ordered ZnSn0.5Ge0.5N2 (No. 7) (+2% [100] uniaxial strain, lateral dimensions fixed) was studied in PET-OMat-S (machine-learned potential), where its strain energy E_s equals 4.441 meV per atom and its uniaxial stress σ (positive in tension) equals 5.439 GPa. ordered PbZr0.5Ti0.5O3 (No. 25) (-0.75% axial strain in the [100] direction) was studied in GGA-PBEsol, where its strain energy E_s equals 0.365 meV per atom and its uniaxial stress σ (positive in tension) equals -1.120 GPa. A 2D slab of ordered Zr0.5Ti0.5SSe (uniaxially strained in-plane by +2%, normal to a shortest lattice vector) was studied in GGA-PBE, where its strain energy E_s equals 3.262 meV per atom and its uniaxial membrane stress (negative in compression) equals 1.372 N/m. Fe7Ni (No. 229) (-1.5% axial strain in the [110] direction) was studied in MACE-MPA-0 (machine-learned potential), where its strain energy E_s equals 1.946 meV per atom and its uniaxial stress σ (positive in tension) equals -3.457 GPa. γ-tungsten trioxide (+1% axial strain in the [010] direction) was studied in PET-MAD-S 1.6 (machine-learned potential) (remark: doubtful), where its strain energy E_s equals 0.593 meV per atom and its uniaxial stress σ (positive in tension) equals 0.338 GPa. Within PET-OMat-S (machine-learned potential), In6GaP5As2 (No. 107) (+0.8% (001) biaxial strain) is found to have a strain energy E_s of 1.139 meV per atom and an average in-plane stress (tensile positive) of 1.025 GPa. GdRu2 (Fd-3m) (+1.2% biaxial strain in the (001) plane) was studied in PET-OMat-S (machine-learned potential), where its strain energy E_s equals 0.371 meV per atom and its average in-plane stress (tensile positive) equals 0.461 GPa. Within SCAN, 3C-silicon carbide (No. 216) (under biaxial strain of +1% in the (001) plane, other dimensions fixed) is found to have a strain energy E_s of 3.558 meV per atom and an average in-plane stress (tensile positive) of 5.257 GPa. Within Stillinger-Weber (force field), a 2D slab of W3S4Se2 (uniaxial Δa/a_0 = -1.5%, with a the shortest lattice vector) is found to have a strain energy E_s of 2.541 meV per atom and a uniaxial membrane stress (negative in compression) of -1.874 N/m. ordered In0.5Ga0.5S0.5Se0.5 (No. 156) (under biaxial strain of +2.4% in the (0001) plane, other dimensions fixed) was studied in MACE-MPA-0+D3(BJ) (machine-learned potential), where its strain energy E_s equals 9.506 meV per atom and its average in-plane stress (tensile positive) equals 2.334 GPa. Within GFN1-xTB (tight binding), Ga5As4Sb (R3m) (+2.4% uniaxial strain along [0001], other dimensions held) is found to have a strain energy E_s of 4.598 meV per atom and a uniaxial stress σ (positive in tension) of 2.401 GPa. InGaAl2Sb4 (Pm) (-1.5% uniaxial strain along [001]) was studied in PET-OMAD-S (machine-learned potential), where its strain energy E_s equals 1.486 meV per atom and its uniaxial stress σ (positive in tension) equals -1.052 GPa. Within GGA-PBEsol, ordered Si0.5Ge0.5 (No. 156) (-3% (11-20) biaxial strain) (remark: doubtful) is found to have a strain energy E_s of 22.28 meV per atom. Within r²SCAN, a 2D slab of gallium selenide (both in-plane lattice constants changed by +2.4%) is found to have a strain energy E_s of 10.28 meV per atom and a mean in-plane stress (σ_xx + σ_yy)/2 (negative in compression) of 2.255 N/m. SnSb2Te4 (No. 166) (under biaxial strain of +1.6% in the (0001) plane, other dimensions fixed) was studied in rev-vdW-DF2, where its strain energy E_s equals 4.676 meV per atom and its average in-plane stress (tensile positive) equals 1.395 GPa. Within GGA-PBEsol, Cs4MgAs2Cl12 (No. 166) (under biaxial strain of +1% in the (10-10) plane, other dimensions fixed) is found to have a strain energy E_s of 0.435 meV per atom and an average in-plane stress (tensile positive) of 0.353 GPa.